First-principles data

compound, space group, method, remark, highest phonon wavenumber at q = 0 (without LO–TO splitting) [1/cm]
Ru-Cu-Zn compound Ru2CuZn, #99, r²SCAN+rVV10, without LO-TO splitting, 285